DFT results

We ran HSE06 on Ti2In (Cmcm) and found that its calculated Eg is 0.0 eV.

We ran HSEsol on the (010) surface of AuGaTe3 (P-1) (12.8 Å film) and found that its calculated Eg is 0.3 eV.